First-principles data

[r2SCAN, calibrated] Ru63Sn in #42, element: Sn: IS (119Sn) = 1.23 mm/s
[r2SCAN+rVV10, calibrated] HgNa2S4Sn in #82, element: Sn: IS (119Sn) = 1.28 mm/s
[r2SCAN, calibrated] P4SiSnZn2 in #82, element: Sn: IS (119Sn) = 1.63 mm/s